Computed values

HSEsol predicts that LaAg3Zn2 (P6/mmm) (using the LaPt3Zn2 cell parameters) has a near-Fermi-level density of states (DOS, window half-width ≈ 0.2 eV) of 0.473 states/eV per atom.